Simulation summary

When Ga₄Mg₃ in No. 71 is calculated with DFT (r2SCAN), the plasma frequency is 8.25 eV, the rms Fermi velocity ⟨v_F²⟩^(1/2) is 12.2 ×10⁵ m/s, the product of resistivity and mean free path is 9.38 ×10⁻¹⁶ Ω m², the lowest Drude plasma frequency is 6.99 eV, the maximum plasma frequency is 9.21 eV and the product of bulk resistivity and mean free path (ρ_0λ) along the optimal axis is 7.88 ×10⁻¹⁶ Ω m².
When NaSiON in Pca21 is calculated with DFT (r2SCAN), the unsigned quadrupole coupling constant (QCC) of N is 1.93 MHz and the highest pure quadrupole resonance frequency of nitrogen is 1.47 MHz.